Simulation summary

| Compound | Space group | Method | Cell volume per atom [Å³ per atom] |
|---|---|---|---|
| wurtsalt ZnZrN2 | P3m1 | DFT-HSE06 | 12.2 |